DFT results

HSE06 with spin-orbit coupling run on OsTe2 (Pa-3), on the r2SCAN structure finished: calculated electronic band gap = 0.32 eV
r²SCAN run on CdIn2S4 (Fd-3m), on the r2SCAN+rVV10 structure (remark: of the electrons alone, at long wavelengths) finished: n = 2.52, double refraction = 0.000; vs lab value: refractive index 2.55